Simulation summary

r2SCAN gives Ag3PS2Te2 [C2] a calculated minimum vertical band gap of 1.147 eV.
HSE06+D3 gives AgAsCO [P21/m] a calculated minimum vertical band gap of 2.805 eV.
rev-vdW-DF2 predicts that AlTe [R3m] (under an applied pressure of 4 GPa) has a calculated minimum vertical band gap of 1.768 eV.
LC-ωPBE predicts that HfZr2GeO8 [Cmm2] (lattice fixed to that of HfTi2GeO8) has a calculated minimum vertical band gap of 10.21 eV.